When CH3NC(CH3)NCH* dissociation into CH3CNCH3* and HCN* on Ru(10-11) is calculated with RPBE//rev-vdW-DF2, the E_a from the adsorbed reactant is 0.83 eV.
We ran RPBE on rescaled rev-vdW-DF2 geometries on subsurface interstitial F under the Si-terminated C54-TiSi2(111) surface (axes a < b < c, the most weakly bound atom of an adsorbed layer of 4.4 F atoms/nm² (3 per cell), with the others left on the surface, most stable site up to 2.15 Å deep) (remark: the same calculation in rev-vdW-DF2 missed its lab check on pure metals; the clean surface is partly reconstructed; reference state: metastable, as a structure with another adatom moved lies lower) and found that its relative energy vs. surface F is 3.18 eV.
When the gas-phase dissociation AlMe(OAc) → Al(OAc) + CH3 is calculated with CCSD(T)//ωB97X-D3(BJ) (remark: not checked against measurements), the bond dissociation energy at 0 K is 1.83 eV.
When atomic H adsorbed on chlorinated α-Al2O3(0001), with 5.1 terminal Cl and 5.1 bridging OH per nm² (coverage 0.73 per nm²) is calculated with r2SCAN+rVV10, the min. d(H–Al), adsorbate H to surface Al is 2.22 angstrom.